First-principles data

According to r2SCAN+rVV10, a Mo atom (in F5Mo; bonded to 5 F, and to O of the surface) of reacted MoF6 (split into F5MoO (with O from the slab, on In) and F (on In)) on hydroxylated bixbyite In2O3(111) surface with 3.4 bridging OH groups per nm² (coverage 0.56 per nm²) (remark: other products may be lower) has a shortest Mo–F bond of 1.85 Å, a length of the longest molybdenum–fluorine bond of 2.12 Å, an interatomic distance of the Mo-O bond (adsorbate to substrate) of 1.66 Å and a vertical distance above the highest heavy atom of the adsorbate-free surface of 2.1 Å.